Calculated properties

transition-state theory on optB88-vdW//r²SCAN+rVV10 predicts that the reaction Ru(tmm)(CO)3 → Ru(tmm)(CO)2* + CO (Ru(tmm)(CO)3 = tricarbonyl(trimethylenemethane)ruthenium) at a full inhibitor layer of butyl(dimethylamino)dimethylsilane (bound by SiMe2(nBu)(NMe2) + H* → SiC6H15* + C2H7N; 2.1 per nm²), less one molecule per cell, on a-SiO₂ with an OH site density of 4.1 sites/nm² (surface cell area 1.45 nm², p = 10 Pa) (remark: not checked against measurements; one patch of a glass that a learned potential made; the slab has a lower form; with estimated vibrations) has a base-10 logarithm of the unimolecular rate constant from the adsorbed state in s⁻¹ at 250 °C of -4.0.